ordered Mg0.5Cd0.25Hg0.25Te (space group Pm, monoclinic) | r²SCAN0 | enthalpy of mixing ΔH_mix from the Amm2 end members MgCdTe2 and MgHgTe2: 0.136 meV/atom